DFT results

| Compound | Space group | Theory | Remark | Formation energy referenced to the Fm-3m phases of AlN and AlP [meV per atom] |
|---|---|---|---|---|
| Al4P3N | Pm-3m, no. 221 | LAK | doubtful: the cell and its end members may not have kept one structure | 401.9 |
| Al4PN3 | Pm-3m, no. 221 | vdW-DF3-opt2 | doubtful: the cell and its end members may not have kept one structure | 545.9 |